Q: What does SCAN give for LaHfNO2 (space group I212121)?
A: The electron effective mass is 0.65 m₀.

Task: estimate the PET-OMAD-S (machine-learned potential) result for Ga3NPAs (space group P3m1) (on the lattice of Al3NPAs).
Answer: Voigt–Reuss–Hill shear modulus 42.93 GPa, polycrystalline Young's modulus (Hill) 111.9 GPa, C11 151.3 GPa, C12 66.66 GPa, C13 55.24 GPa and C33 201.4 GPa

Task: estimate the GGA-PBE result for tetragonal PbAl₂ZrO₆ (space group P4/mmm, #123).
Answer: electron effective mass 0.71 m₀

Task: estimate the GW (G₀W₀@PBE) result for trigonal AlBN₂ (space group P3m1, #156).
Answer: calculated electronic band gap 5.52 eV

Task: estimate the HSE result for a two-dimensional crystal of HfSSe.
Answer: calculated electronic band gap 1.36 eV

Task: estimate the r²SCAN result for monoclinic Pt₄SiGe₃ (space group Pm, #6) (+3% biaxial strain parallel to (001)).
Answer: near-Fermi-level density of states (DOS, window half-width ≈ 0.2 eV) 0.243 states/eV per atom, strain energy Es 19.58 meV/atom and average in-plane stress (σxx + σyy)/2 (tensile > 0) 6.226 GPa

Q: What does r²SCAN give for hexagonal ZnIn₂SnO₆ (space group P-6m2, #187) (at a pressure of 5 GPa)?
A: The atomic volume is 12.4 Å³ per atom.

Q: What does PBE+D3(BJ) give for CdHgS2 (space group P-4m2)?
A: The lowest optical phonon frequency at Γ (imaginary shown as negative) is 30.51 cm^-1.

Task: estimate the PET-OMat-S (machine-learned potential) result for hexagonal HfV₅N₆ (space group P-6m2, #187).
Answer: atomic volume 9.1 Å³ per atom

Task: estimate the PBE+D3(BJ) result for trigonal In₃Ga₅Te₃Se₅ (space group P3m1, #156).
Answer: formation energy -0.39 eV atom⁻¹

Task: estimate the GGA-PBE result for tetragonal Pb₂FeNbO₆ (space group P4/mmm, #123) (+2.4% equibiaxial strain in (001), other strain components zero) (remark: not the ground state).
Answer: spin polarization near the Fermi level -45.78 %, maximum local spin moment 3.638 μB and average in-plane stress (σxx + σyy)/2 (tensile > 0) 7.786 GPa
In experiments on unstrained PbFe0.5Nb0.5O3 (alloy, rhombohedral perovskite, R3), the ordered moment is 2.55 μB (polycrystal, for Fe, 4.2 K, neutron diffraction).

Q: What does GGA-PBEsol give for cubic VC?
A: The mass density is 5.998 g/cm^3, the average nearest-neighbour interatomic distance is 2.058 angstrom, the lattice constant a is 4.116 angstrom and the average of the 6 shortest interatomic distances from the V site is 2.058 angstrom.
In the lab, VC (Fm-3m) shows a density of 5.77 g/cm³ (face-centred cubic) and a = 4.15 Å (NaCl type).